Calculated properties

Calculations on the Y_Zr defect (6-fold site) in Zr3AlC2 MAX phase (substituted fraction x = 1/18) with r2SCAN-L (remark: doubtful: it includes the strain energy of another functional's geometry) yield an energy of substitution of 1.3 eV.
Calculations on the Au_Ag defect (site 6 of 6) in Ag2Cu [P3m1, #156] (substituted fraction x = 1/24) with DFT-PBEsol yield an energy of substitution of -0.3 eV.